1. Ag2VPO6 (C2/m, no. 12), (100)-plane biaxial strain: +2%: r²SCAN (remark: doubtful) electron effective mass m* 4.32 m_e
2. wurtzite-stannite Cu2ZnGeS4, -0.8% uniaxial deformation along [010]: GGA-PBEsol electron effective mass m* 0.13 m_e
3. BeHg2Te3 (Cmc2_1, no. 36): TASK electron effective mass m* 0.09 m_e
4. Cs2NiTe2 (C2/m): vdW-DF electron effective mass m* 0.81 m_e
5. C6H2Cl2N2O (P2_12_12_1, no. 19), same cell size and shape as C6H2Br2N2O: r²SCAN+D3(BJ) electron effective mass m* 4.72 m_e
6. CsCdBiBr6 (P312, no. 149): r²SCAN (remark: doubtful) electron effective mass m* 1.31 m_e
7. CaTl2Se2O8 (R-3m): LAK (remark: doubtful) electron effective mass m* 1.18 m_e
8. ordered AlP0.5As0.375Sb0.125 (P3m1, no. 156): GGA-PBEsol (remark: doubtful: the gap is so narrow that the bands may be inverted) electron effective mass m* 0.38 m_e
9. LaBiO3 (C2/m, no. 12): GGA-PBEsol (remark: doubtful: two programs disagree under PBEsol) electron effective mass m* 0.64 m_e
10. C22H18O2 (P-1), at 1 GPa: r²SCAN+D3(BJ) (remark: doubtful) electron effective mass m* 7.03 m_e
11. ordered Ba0.25Sr0.75Se0.25Te0.75 (Amm2, no. 38), (010)-plane biaxial strain: -2%: DFT-LDA (remark: doubtful) electron effective mass m* 0.31 m_e
12. BaAl2PbO6 (R-3, no. 148): r²SCAN electron effective mass m* 0.51 m_e
13. BP (P6_3/mmc, no. 194), (0001)-plane biaxial strain: +1.5%: HLE17 (remark: doubtful) electron effective mass m* 0.35 m_e; vs experiment: unstrained BP (zincblende, F-43m): electron mass 0.67 m_e (300 K)
14. C8H12 (C2/c, no. 15), at 2 GPa: PBEsol+D3(BJ) (remark: doubtful) electron effective mass m* 1.31 m_e
15. orthorhombic SrZrO3 (Pnma, no. 62): HSE electron effective mass m* 0.65 m_e
16. ScBiO3 (P-1, no. 2): GGA-PBEsol electron effective mass m* 2.03 m_e
17. SOI2 (P2_1/m, no. 11): r²SCAN+D4 electron effective mass m* 1.04 m_e
18. BaHfAsPO8 (Cm, no. 8), (100)-plane biaxial strain: +1.6%: HSE electron effective mass m* 0.64 m_e
19. C2H12Ga2N2 (P21/c), at 2 GPa: r²SCAN+rVV10 electron effective mass m* 1.37 m_e
20. CSe2 (Pa-3): HSE06+D3 electron effective mass m* 2.43 m_e
21. hexagonal LiO (P63/mmc), -3% biaxial strain in the (10-10) plane: GGA-PBEsol electron effective mass m* 0.97 m_e
22. ordered W0.5Mo0.5AsBr (P3m1, no. 156), (0001) biaxial strain, ε∥ = +2%, ε⊥ = 0: rev-vdW-DF2 electron effective mass m* 0.54 m_e
23. BaAl2GeO6 (R-3, no. 148): DFT-LDA electron effective mass m* 0.51 m_e
24. ordered Si0.5Ge1.5N2O (P1, no. 1): r²SCAN electron effective mass m* 0.37 m_e